First-principles data

HSE gives a Bi atom occupying a Si lattice site in α-quartz silicon(IV) oxide (P3$_2$21) (charge 0, spin 1/2, about C1 symmetry, nucleus: O with 1 Si at 1.61 Å and 1 Bi at 2.02 Å, 3.38 Å from the atom with the most spin) a ¹⁷O principal hyperfine coupling constant (smallest in magnitude) of -31.7 MHz, an intermediate-magnitude principal value of the ¹⁷O hyperfine tensor of -31.8 MHz, a ¹⁷O A-tensor eigenvalue of largest magnitude of -87.5 MHz and a core-polarization contribution to the ¹⁷O isotropic hyperfine coupling constant of 14.4 MHz.

HSE06 on r2SCAN geometries gives cleavage on the (10-11) plane of LiNbO3 (R3c) (LiNbO3-type structure, with a stepped cut in a cell of 5.50 × 9.11 Å at 94°) (remark: not checked against measurements; may depend on the slab's thickness; the slab may have begun to change phase, so it may depend on the thickness) a relaxed W$_{sep}$ (two-surface total, lowest-energy r2SCAN geometry found) of 1.841 J/m².

ωB97M-V//ωB97X-D3(BJ) predicts that the gas-phase reaction Ru(C2H5)Cp(CO)2 + SiH(OSiH3)3 → RuH(C2H5)(CO)2 + Si(OSiH3)3(cyclo[CHCHCHCHCH]) (second reactant: a molecular model of a hydride; surface modeled: silica) has a κ$_{Eckart}$ (highest TS, 100 °C) of 1, a κ$_{Eckart}$ (highest TS, 200 °C) of 1, a κ$_{Eckart}$ (highest TS, 300 °C) of 1 and a κ$_{Eckart}$ (highest TS, 400 °C) of 1.

harmonic transition-state theory on RPBE//rev-vdW-DF2 predicts that RuO$_4$* → RuO$_3$* + O* on Ru/Si-terminated RuSi(110) (CsCl-type) with 14.4 Si per nm² already adsorbed (0.97 nm² cell) (remark: the surface itself rearranges; the layer rearranges into a higher form than its reference, and a lower one may exist; it may split as it lands; the barrier may be far too high, as the top wasn't joined to the reactant; no saddle, as the path falls straight to the products; may be too fast, as any rise to the separated fragments isn't counted; further bonds break past the saddle) has a base-10 logarithm of the forward reaction rate constant in s⁻¹ at 200 °C of 7.6, a base-10 logarithm of the forward reaction rate constant in s⁻¹ at 300 °C of 8.5 and a base-10 logarithm of the forward reaction rate constant in s⁻¹ at 400 °C of 9.1.

harmonic transition-state theory on RPBE//rev-vdW-DF2 gives the reaction MoH2(EtCp)2* → MoH(EtCp)2* + H* on Mo(110) precovered with 9.1 CO per nm² (1.75 nm² cell) (remark: may be too fast, as any rise to the separated fragments isn't counted) a log10(s$_r$) at 300 °C, with s$_r$ the reactive sticking coefficient without blocking by the layer of -21.5.

transition-state theory on r2SCAN+rVV10 predicts that a single Ta adatom on bare Ge(100), with buckled dimers (p(2×2)) (remark: this method missed its lab check on barriers; it lies within the top layers, so is no ordinary adatom; may depend on the cell and k-mesh; assumes that the spin changes freely along the path) has a surface-diffusion hop rate per path, lowest-barrier direction, 25 °C of 3.7e-28 s⁻¹, a surface-diffusion hop rate per path, lowest-barrier direction, 100 °C of 4.4e-20 s⁻¹, a surface-diffusion hop rate per path, lowest-barrier direction, 250 °C of 7.2e-11 s⁻¹ and a surface-diffusion hop rate per path, lowest-barrier direction, 400 °C of 9.2e-06 s⁻¹.

PBEsol on r2SCAN+rVV10 geometries predicts that a metal-ferroelectric-metal stack of (001)-oriented Pca2_1 Hf$_{0.5}$Zr$_{0.5}$O$_2$ and Si-terminated CoSi$_2$(001) at zero bias (8 cation planes thick, ordered alloy, fluorite-type CoSi2 strained to fit the film, abrupt single-domain model, polarization counted from cubic fluorite, with 1/2 O added for each outermost cation at its top interface) (remark: not checked against measurements; the electrode is strained by up to 5.1%) has a difference in average electron barrier height of the two interfaces (polarization up minus down) of -0.78 eV and an areal energy difference ΔE/A (polarised up minus polarised down) of 0.00 J/m².

RPBE on r2SCAN+rVV10 geometries predicts that a polar orthorhombic Hf$_{0.5}$Zr$_{0.5}$O$_2$(111) thin film (space group Pca2_1) with rhodium (111) top and bottom electrodes shorted together (6 cation planes thick, ordered alloy, fcc Rh strained to fit the film, abrupt single-domain model, polarization counted from cubic fluorite, with 1/2 O removed for each outermost cation at its top interface, polarized toward the top interface) (remark: not checked against measurements; includes any change in the interface's reconstruction) has an energy relative to the stoichiometric interface (O$_2$ reference at 0 K, uncorrected) of 2.64 eV per O removed.